When triclinic Ga1 Hf5 N40 Zn18 Zr15 (P1, triclinic) is calculated with DFT (r2SCAN), the mass per unit volume is 6.91 g/cm3, the cohesion energy is 5.40 eV atom⁻¹ and the total DOS at the Fermi energy is 0.138 per eV per atom.

When rhombohedral Ca1 Mg3 Te4 (R3̄m, rhombohedral) is calculated with r2SCAN+rVV10, the mass per unit volume is 4.71 g/cm3, the decomposition energy (negative if stable) is 37 meV per atom and the cohesion energy is 3.41 eV atom⁻¹.

We ran DFT (r2SCAN) on monoclinic Cu1 Ge48 Ti47 (Pm, monoclinic) and found that its mass per unit volume is 6.29 g/cm3, its cohesion energy is 4.87 eV atom⁻¹ and its total DOS at the Fermi energy is 0.314 per eV per atom.

We ran DFT (r2SCAN) on trigonal Hf1 N3 Zr2 (P3̄m1, trigonal) and found that its mass per unit volume is 9.36 g/cm3, its decomposition energy (negative if stable) is 40 meV per atom, its cohesion energy is 7.28 eV atom⁻¹ and its total DOS at the Fermi energy is 0.32 per eV per atom.

We ran r2SCAN+rVV10 on tetragonal Ag1 Sm1 Te2 (P4̄2₁m, tetragonal) and found that its mass per unit volume is 6.99 g/cm3 and its decomposition energy (negative if stable) is 22 meV per atom.

We ran r2SCAN+rVV10 on tetragonal Cl4 Ru1 Sc3 (I4/m, tetragonal) and found that its mass per unit volume is 3.07 g/cm3, its decomposition energy (negative if stable) is 34 meV per atom, its cohesion energy is 4.92 eV atom⁻¹ and its total DOS at the Fermi energy is 0.16 per eV per atom.

When BaZnAl4Si2 (R-3m) is calculated with DFT (r2SCAN), the mass per unit volume is 3.53 g/cm3, the decomposition energy (negative if stable) is 43 meV per atom, the cohesion energy is 3.60 eV atom⁻¹ and the total DOS at the Fermi energy is 0.18 per eV per atom.

When Ta2O5 (Cmmm) is calculated with r2SCAN+rVV10, the mass per unit volume is 6.46 g/cm3, the decomposition energy (negative if stable) is 69 meV per atom and the cohesion energy is 7.48 eV atom⁻¹. As measured, Ta2O5 (phase not stated) has a density of 8.2 g/cm³ (printed as specific gravity) and a cohesive energy of 7.16 eV per atom (atomization enthalpy at 298 K, from measured heats, thermochemical cycle).

When cubic In1 O6 Pa1 Ra2 (Fm3̄m, cubic) is calculated with DFT (r2SCAN), the mass per unit volume is 8.98 g/cm3, the decomposition energy (negative if stable) is -93 meV per atom and the cohesion energy is 5.97 eV atom⁻¹.

When monoclinic Mg1 N3 V2 (Cm, monoclinic) is calculated with DFT (r2SCAN), the mass per unit volume is 5.18 g/cm3, the decomposition energy (negative if stable) is 40 meV per atom and the cohesion energy is 5.45 eV atom⁻¹.

When orthorhombic Ag1 Ge2 Li3 O8 Zn2 (P222, orthorhombic) is calculated with DFT (r2SCAN), the mass per unit volume is 4.77 g/cm3, the decomposition energy (negative if stable) is 41 meV per atom and the cohesion energy is 4.32 eV atom⁻¹.

We ran DFT (r2SCAN) on hexagonal Li1 N2 Re1 (P6₃/mmc, hexagonal) and found that its mass per unit volume is 10.03 g/cm3, its decomposition energy (negative if stable) is -239 meV per atom and its cohesion energy is 5.30 eV atom⁻¹.

We ran DFT-PBEsol on tetragonal Co2 La1 P4 (I4/mmm, tetragonal) and found that its mass per unit volume is 5.67 g/cm3, its decomposition energy (negative if stable) is 87 meV per atom and its total DOS at the Fermi energy is 0.63 per eV per atom.

When cubic Al1 O12 Sc1 W3 (P2₁3, cubic) is calculated with DFT (r2SCAN), the mass per unit volume is 4.48 g/cm3, the decomposition energy (negative if stable) is 17 meV per atom and the cohesion energy is 6.54 eV atom⁻¹.

We ran vdW-DF3-opt2 on monoclinic Ge1 S4 Tl5 (C2/m, monoclinic) and found that its mass per unit volume is 6.76 g/cm3 and its decomposition energy (negative if stable) is 106 meV per atom.

When cubic Ga1 Hf1 Ni2 (Fm3̄m, cubic) is calculated with DFT (r2SCAN), the mass per unit volume is 11.15 g/cm3, the decomposition energy (negative if stable) is 55 meV per atom, the cohesion energy is 5.20 eV atom⁻¹ and the total DOS at the Fermi energy is 0.68 per eV per atom.

We ran DFT (r2SCAN) on Ru4GaAl4Ge (Pmma) and found that its mass per unit volume is 7.96 g/cm3, its decomposition energy (negative if stable) is 16 meV per atom, its cohesion energy is 5.25 eV atom⁻¹ and its total DOS at the Fermi energy is 0.30 per eV per atom.

We ran DFT (r2SCAN) on cubic ordered NiIn₀.₅Al₀.₅ (Fm3̄m, cubic) and found that its mass per unit volume is 7.98 g/cm3, its decomposition energy (negative if stable) is 130 meV per atom, its cohesion energy is 4.14 eV atom⁻¹ and its total DOS at the Fermi energy is 0.41 per eV per atom.

We ran HSEsol on monoclinic Al1 Cu16 Si7 Te32 Y1 Zn7 (Cm, monoclinic) and found that its mass per unit volume is 5.76 g/cm3 and its decomposition energy (negative if stable) is 29 meV per atom.

When orthorhombic Li1 N3 Ti2 (Immm, orthorhombic) is calculated with DFT-PBEsol, the mass per unit volume is 4.39 g/cm3 and the decomposition energy (negative if stable) is -1 meV per atom.

When cubic Os1 Se1 Te1 (P2₁3, cubic) is calculated with DFT (r2SCAN), the mass per unit volume is 10.99 g/cm3, the decomposition energy (negative if stable) is 25 meV per atom and the cohesion energy is 4.47 eV atom⁻¹.

When orthorhombic BiSbSe3 (Pnma) is calculated with vdW-DF-cx, the mass per unit volume is 6.97 g/cm3 and the decomposition energy (negative if stable) is 4 meV per atom.

We ran DFT (r2SCAN) on SrB2S4 (P21/c) and found that its mass per unit volume is 2.97 g/cm3, its decomposition energy (negative if stable) is -18 meV per atom and its cohesion energy is 4.81 eV atom⁻¹.

When orthorhombic Cs1 Cu1 S1 (Pnma, orthorhombic) is calculated with r2SCAN+rVV10, the mass per unit volume is 4.71 g/cm3, the decomposition energy (negative if stable) is 29 meV per atom and the cohesion energy is 3.52 eV atom⁻¹.